Calculated properties

Pt5In (P-62m), -1.6% biaxial strain in the (0001) plane; vdW-DF-cx; average volume per atom: 15.6 Å³/atom
SrH2PbO2BrCl (Cm); PBEsol; ε(0): 13.9
LaAlSi2 (P-3m1); SG4; density of states within about 0.2 eV of the Fermi energy: 0.316 states/eV per atom
calcium metavanadate (CaV2O6) (C2/m), uniaxial strain ε = +0.5% along [001]; vdW-DF2; strain energy per atom: -0.036 meV/atom; σ (uniaxial, tension positive): 0.303 GPa